Computed values

ZnSiSb2 (space group I-42d), +1% biaxial strain in the (100) plane by SevenNet-0+D3(BJ) (machine-learned potential) → cell volume per atom 27.3 Å3/atom
SSeTe4Zn6 (space group I222, orthorhombic) by Stillinger-Weber (force field) (remark: doubtful: it relaxed to a cell whose proportions differ from the given one's by over 8%) → cell volume per atom 24.6 Å3/atom